DFT results

| Formula | Symmetry | Case | Theory | Surface formation energy [J m-2] |
|---|---|---|---|---|
| TlInTeO6 | P42nm | (110) surface | r2SCAN+rVV10 | 1.2 |
| Hf3MgN4 | P63/mmc, No. 194 | (10-12) slab | r2SCAN | 2.0 |